First-principles data

DFT (r2SCAN) run on YWB4 [Pbam, No. 55] finished: ΔHf = -0.6 eV/atom
DFT (r2SCAN) run on Ba4PbBi3O12 [C2/m, No. 12] finished: ΔHf = -2.0 eV/atom